Computed values

We ran dielectric-dependent r2SCAN hybrid on r2SCAN geometries on substitutional C on the Si site at the Si-core 90° Shockley partial in the basal plane of hexagonal silicon carbide (SiC) in P63mc (4H polytype, Burgers vector 1/3⟨1-100⟩, line along ⟨11-20⟩, glide plane (0001), core structure: glide set, with the single-period reconstruction, one defect per 12.3 Å of line) (remark: the same calculation in r2SCAN missed its lab check in Si) and found that its dislocation binding energy of the defect with charge 0, positive if attractive is 1.23 eV. When the reaction Al* + 3 F* + SiI4(g) → Al vacancy + AlF2I(g) + SiFI3(g) at a top Al atom (originally bonded to 5 F) on (11-20) facet of α-AlF3 (surface unit cell of 1.39 nm²) is calculated with HSE06-D3(BJ)//r2SCAN+rVV10 (remark: r2SCAN+rVV10 missed its lab check on which materials etch), the overall reaction energy per atom removed is 3.75 eV. We ran ωB97X-D3(BJ) on the gas-phase oxidative addition MoHCp(CO)2 + Si2H6 → MoH(SiH3)2Cp(CO)2 and found that its first reactant's Hirshfeld charge on molybdenum is 0.36 e, its reactive silicon–silicon bond length in the second reactant is 2.33 Å, its MBO of the reacting Si–Si bond in reactant 2 is 0.95 and its Hirshfeld partial charge on Si at the reaction site of the second reactant is 0.2 e. When a Hf atom (bonded to 5 O at 1.93 to 2.18 Å; 0.7 Å into the amorphous HfO2 from the SiO2/HfO2 interface nearest the channel's upper face) in a stack of Si(001) channel with La-doped HfO2/SiO2 as gate dielectric is calculated with HSE06 (remark: one small model of the interface), the IAO partial charge on Hf in the ground state is 1.63 e. When a Ge dangling bond (backed by two Ge and one O) with added OH near the interface of GeO2 on Ge(001) (0.8 Å into the Ge from interface 1) is calculated with r²SCAN (remark: one site in one model; the site was built around H, so may be tight; a lower structure may be missing; the passivant also bonds to other atoms; its depth differs with its charge; not checked against measurements), the ΔE_rxn for passivation against O2 and H2 molecules at a mid-gap EF of Ge (negative exothermic) is -3.34 eV and the ΔE_rxn for passivation (H2O in, 1/2 H2 out, EF at Ge midgap, neg. = exothermic) is -0.86 eV. When a V_Si-2H complex near the Si4O5N2/Si(001) interface (Si side of interface 1, d = 3.4 Å) is calculated with HSE06 (remark: one site in one model; a nearby site is lower; a lower state of another sort isn't counted; not checked against measurements), the passivation energy gain relative to 2 free H atoms (positive = bound), for charge +2 both with and without the added atoms is 6.21 eV, the passivation energy gain relative to 2 free H atoms (positive = bound), for charge +1 both with and without the added atoms is 6.29 eV, the passivation energy gain relative to 2 free H atoms (positive = bound), for charge -1 both with and without the added atoms is 6.29 eV, the passivation energy gain relative to 2 free H atoms (positive = bound), for charge -2 both with and without the added atoms is 6.09 eV, the energy released on binding 2 free H atoms, EF = E_VBM of Si is 6.41 eV and the binding energy relative to 2 free H atoms (positive if bound), Fermi level at the CBM of Si is 6.29 eV. When a 4-atom Bi cluster on bare GaAs(110) (lowest form found, unreacted with the surface) is calculated with PBEsol (remark: the same calculation in r2SCAN+rVV10 missed its lab check), the binding energy per atom relative to isolated adatoms (positive = bound) is 0.77 eV, the E_(N−1) + E1 − EN (adsorbed clusters and isolated adatom) is 1.69 eV, the Eb = (E_slab + n E_atom − E_cluster/slab)/n is 2.90 eV and the dissociation energy into adsorbed 2-atom and 2-atom clusters is 1.77 eV. We ran r²SCAN on InAs (F-43m) with Sn on 6.25% of the As sites (1.1×10²¹ cm⁻³) (periodic array of neutral dopants, at the undoped r2SCAN+rVV10 lattice, no spin-orbit coupling) (remark: not checked against measurements) and found that its impurity potential seen by holes 0.26 eV from EV at a crystal momentum transfer of 0.73 Å⁻¹ (rms matrix element × V_cell) is 190 eV Å³. When β-Ga2O3 (C2/m) with Se on 4.17% of the Ga sites (1.6×10²¹ cm⁻³) (periodic array of neutral dopants, site beside 4 O, at the undoped r2SCAN lattice, site symmetry m, no spin-orbit coupling) is calculated with LAK on r2SCAN geometries (remark: not checked against measurements; another form is close in energy, and other methods may prefer it), the computed average minority-spin Se p-level energy in the gap above the valence-band edge is 3.38 eV, the computed bottom of the Se p in-gap level in the minority-spin channel, referenced to the valence band maximum is 3.34 eV, the computed top of the minority-spin Se p level in the gap above the valence band edge is 3.41 eV, the occupation of the minority-spin Se p level in the band gap is 0.0 % and the Se weight of the minority-spin Se p gap level is 55 %. When Cu migration by the interstitial mechanism in anatase TiO2 in I41/amd (path: the lowest for long-range travel, charge +1) is calculated with PBEsol (remark: not checked against measurements), the migration energy barrier is 0.54 eV, the migration volume (positive if pressure raises the barrier) is 1.4 Å³, the strain derivative of the migration barrier for biaxial strain in the (001) plane (tensile positive) is -22 meV/%, the (∂Em/∂ε)_min over orientations, uniaxial stress along [100], tension positive is -67 meV/% and the largest (most positive) strain coefficient of the migration energy among orientations, under uniaxial tension along [100] is 49 meV/%. When a V_O–S complex near the o-Hf0.5Zr0.5O2(100)/a-SiO2 interface (located 0.3 Å inside the orthorhombic Hf0.5Zr0.5O2 layer from interface 1) is calculated with HSE06 (remark: one site in one model), the total spin magnetic moment (q = 0) is 0.00 μ_B, the distance from the S atom to its nearest bonded neighbor, Si, in the 0 charge state is 2.034 Å and the q_IAO(S), charge state 0 is -0.42 e. When an N atom (in C4H12N2Sn; bonded to 2 C and Sn, and to Al of the surface) of reacted Sn(NMe2)4 (split into C4H12N2Sn (on Al and N), C2H6N (on Al and N) and C2H6N (on Al)) on bare AlN (10-10) substrate (adsorbed at an areal density of 0.59/nm²) is calculated with HSE06 ΔSCF on r2SCAN+rVV10 geometries (remark: its lab check passed, but had no case like this; other products may be lower), the EB(N 1s) (adsorbate-free surface E_vac = 0, calibrated to one experimental line) is 402.81 eV and the N 1s relative binding energy (substrate line set to zero) is 1.69 eV. We ran r²SCAN on the (100) face of orthorhombic disilicon dinitride oxide (Si2N2O) in Cmc21 (sinoite structure, axes c < b < a, 17.8 Å slab, a cut that shares one atomic plane's atoms between the two sides, with O outermost on both sides, reconstructed in a cell of 7.33 × 7.33 Å at 97°, on one of the slab's two faces, for the Si atom 1.22 Å below the outermost atom) (remark: may depend on the slab's thickness; the clean faces are a reconstruction, which may need heat to form; the slab may have begun to change phase, so it may depend on the thickness) and found that its Bader effective charge Q is 3.09 e and its minimum Si-O distance is 1.688 Å. We ran r²SCAN on He_i in cubic nickel monoaluminide (NiAl) in Pm-3m (energetically preferred site, He with 1 Ni and 1 Al neighbors) and found that its minimum He-Ni distance is 1.65 Å, its minimum He-Al distance is 1.73 Å and its shortest distance from He to any Ni site of the undistorted host lattice is 1.10 Å. We ran r²SCAN on an O atom (bonded to 4 Zn at 1.98 to 2.14 Å) in amorphous In-Zn-O with In:Zn = 1:5 (defect-free quenched configuration #5) (remark: such values missed their lab check; a learned potential made the glass; the sign means little, as η is near 1) and found that its ¹⁷O C_Q is -3.44 MHz and its electric-field-gradient (EFG) asymmetry η is 0.97. We ran r²SCAN on Be_i in cubic trinickel silicide (Ni3Si) in Pm-3m (remark: not checked against measurements) and found that its solution energy of Be relative to bulk Be is 2.36 eV. When an O atom (bonded to 2 Si at 1.61 to 1.62 Å with an angle of 136°; 2.2 Å from the defect's centre; 2.2 Å into the amorphous SiO2 from the interface at the C face (000-1) of 4H-SiC) at an O vacancy (charge 0; 3.4 Å into the amorphous SiO2 from the interface at the C face (000-1) of 4H-SiC) in a stack of nitrided SiO2 on the 4H-SiC{0001} faces is calculated with HSE06 ΔSCF (remark: atoms' shifts narrowly missed their lab check; one small model of the interface), the ΔBE (O 1s, same atom, with defect minus without) is 0.03 eV. We ran PBE0-D3(BJ)/SMD//B3LYP-D4 with no outer waters on the aqueous conversion of [V(C4H4O6)(H2O)4]⁺ (octahedral, triplet, ligand bound by 1 alcohol O and 1 carboxyl O, protonated at alcohol O and carboxyl O) to [V(C4H4O6)(H2O)3]⁺ (octahedral, triplet, ligand bound by 1 alcohol OH and 2 carboxyl O, protonated at alcohol O and coordinated alcohol O) (balanced by liquid water; ligand, in any protonation state: L-tartrate) (remark: not checked against measurements) and found that its Gibbs energy change under standard-state conditions at 25 °C is 12.4 kJ mol⁻¹. We ran r2SCAN+rVV10 on a shorted FeCAP made of (001)-oriented Pca21 ZrO2 and W(110) electrodes (8 cation planes thick, bcc W strained to fit the film, abrupt single-domain model, polarization counted from cubic fluorite, with 1/2 O removed for each outermost cation at its top interface, polarized away from the top interface) (remark: not checked against measurements) and found that its film-center-to-bulk ratio of out-of-plane polarization is 109 %. When Si_Ge in triclinic ordered GeSe0.25S0.75 in P-1 (ordered compound, not a random alloy, Wyckoff site 2i, 3 × S at d_avg = 2.44 Å) is calculated with DD-RSH-CAM (remark: a charge may not be stable), the upper limit of the stable charge-state range is 1 e and the lowest charge state that is stable is 0.00 e. We ran HSE06-D3(BJ)//r2SCAN+rVV10 on the etch step *SnBr + HBr(g) → *SnBr-Br + H (on 1 O) (HBr splitting its H-Br bond; once the site has reacted with 1 HBr) on bare rutile SnO2(110) (1.29 nm² cell) (remark: sensitive to the slab's thickness) and found that its computed HOMO–LUMO gap of the thin slab before the step, including surface states is 2.26 eV, its vacuum-referenced highest occupied eigenvalue of the slab prior to the step is -8.44 eV and its lowest unoccupied level of the slab relative to the vacuum level before reaction is -6.18 eV. When a Ga atom (bonded to 4 O; 3.21 Å from the defect) at an O vacancy (charge +2; the missing O was bonded to 1 Ga and 2 Zn; nearest metals Ga at 2.2 Å, Zn at 2.4 Å, Zn at 2.6 Å, Ga at 3.2 Å and Ga at 3.5 Å) in amorphous In-Ga-Zn oxide (In:Ga:Zn = 1:4:1) is calculated with LAK on r2SCAN geometries (remark: such values missed their lab check; a learned potential made the glass; includes a lasting rearrangement of the glass), the NQCC C_Q for Ga-71 is -15.0 MHz. We ran r2SCAN ΔSCF on HSE06 geometries on an O atom (bonded to 3 Al at 1.72 to 1.87 Å; 1.8 Å into the amorphous Al2O3 from the interface) in a stack of Al2O3 on the Ga-terminated (001) face of GaSb (remark: atoms' shifts narrowly missed their lab check; one small model of the interface) and found that its ΔBE(O 1s) vs. the amorphous Al2O3 interior mean is -0.37 eV. When Re impurity in orthorhombic dinickel silicide (Ni2Si) in Pnma (rich limits from the elemental reference phases or the onset of spontaneous vacancy formation, neglecting secondary compound phases) is calculated with r²SCAN (remark: not checked against measurements; this route is in doubt), the equilibrium activation energy for diffusion by the interstitial mechanism, relative to its most stable site (Ni-rich limit) is 5.07 eV and the equilibrium activation energy for diffusion by the interstitial mechanism, relative to its most stable site (Si-rich limit) is 5.86 eV.